[DFT (r2SCAN)] TbRhIn (P-62m, hexagonal): shear modulus = 33 GPa, Young's modulus = 90 GPa
[r2SCAN+rVV10] LiZrSe2 (P-3m1, trigonal): shear modulus = 41 GPa, Young's modulus = 99 GPa
[DFT (r2SCAN)] Ti2VO5 (Cmcm, orthorhombic): shear modulus = 72 GPa, Young's modulus = 193 GPa
[r2SCAN+U] MgMnSiO4 (Pnma): shear modulus = 63 GPa, Young's modulus = 162 GPa